Simulation summary

- Zr4AgIn (Cmmm): r²SCAN permittivity at 633 nm (ε1) -0.87, permittivity at 633 nm (ε2) 21
- BaSrSn (F4̄3m): r²SCAN bulk modulus 24 GPa
- CaTaRu₂ (P4/mmm): r²SCAN mean interband ε2 from 800 to 2500 nm 23
- Ta₅MnFe₄ (P4/mmm): r²SCAN mean Bader charge (Ta) 0.81 e, mean Bader charge (Mn) -0.72 e, mean Bader charge (Fe) -0.84 e
- BaPbSn₂Se₄ (P2/m): r2SCAN shifted to the HSE06 gap+SOC calculated onset above band gap 0.01 eV, onset of direct absorption at 10 per μm 1.36 eV, direct absorption at 589 nm 39 per μm, efficiency of an ideal solar cell 0.5 μm thick by direct absorption 5.2 %
- Cs₂AgCuBr₄Cl₂ (I4/mmm): r2SCAN+U+rVV10 states at the Fermi level 0.090 per eV per atom
- NiCrO₄·H₂O (C2/c): r2SCAN+U electrons per atom (filled shells, H 1s) 0.3, band centre from the valence band top (filled shells, H 1s) -7.63 eV
- FePd8Ga2 (C2/m): r²SCAN resistivity times mean free path along worst axis 15.8 ×10⁻¹⁶ Ω m², spin polarisation of current 46 %
- Pd2PtSn (F-43m): r²SCAN plasma frequency 7.08 eV, rms Fermi velocity 8.79 ×10⁵ m/s, resistivity times mean free path 8.64 ×10⁻¹⁶ Ω m²
- C₁₆H₁₂I₂N₄ (P2₁/c): r2SCAN+rVV10 electron mass (along c) 10 m_e, electron mass (along b) 13 m_e
- cobalt dichloride (CoCl₂) (I4̄3m): r2SCAN+U+rVV10 energy above hull 107 meV/atom, density 2.25 g/cm³ [expt.: CoCl2 (C19, R-3m): density = 3.367 g/cm³]
- Ba₃Sn₂Bi₃ (C2/m): r2SCAN+rVV10 absorption of a small sphere in water (400 to 700 nm) 15 μm²/μm³, absorption of a small sphere in water (700 to 1350 nm) 5.8 μm²/μm³